Simulation summary

Q: What does r2SCAN+rVV10 give for the reaction SiH3Cl(g) → SiH2Cl* + H* (dissociative adsorption; SiH2Cl goes to the Si rest atom and H to the Si adatom) at an adatom and the nearest rest atom (bare Si and bare Si) on clean Si(111)-2×2 with adatoms (slab area 1.54 nm² per cell) (remark: not checked against measurements)?
A: The ΔE_ads of the pre-reaction complex (negative when bound) is -0.36 eV and the energy change on forming the product from the separated reactants is -2.00 eV.

Q: What does r2SCAN+rVV10 give for the reaction O-H* + BCl3 → O-BCl2* + HCl (first ligand exchange) on OH-covered a-SiO₂ with 4.1 OH nm⁻² (periodic surface cell, 1.45 nm²) (remark: not checked against measurements; one patch of a glass that a learned potential made)?
A: The adsorption energy of the reactant before it reacts (negative values mean binding) is -0.84 eV, the reaction energy after desorption of the gaseous product, relative to the separated reactants is -0.47 eV, the energy change from the separated reactants to the separated products, at the energetically preferred site found is -0.67 eV, the energy of reaction from isolated reactants to adsorbed products, before any product desorbs is -0.84 eV and the desorption energy E_des (gaseous product) is 0.38 eV.